We ran r2SCAN+rVV10 on PbSnTe2 (No. 2) (ordered, space group P-1) (remark: doubtful: it includes the strain energy of another functional's geometry) and found that its formation energy per atom is -0.3 eV per atom. We ran PET-MAD-S 1.6 (machine-learned potential) on Mg2SSe (Fmmm) and found that its formation energy per atom is -1.6 eV per atom. We ran PBEsol on YCo2Ge2 (I4/mmm) and found that its formation energy per atom is -0.7 eV per atom. When LiCuBi2Se4 (P2/m) is calculated with PET-OMat-S (machine-learned potential), the formation energy per atom is -0.4 eV per atom.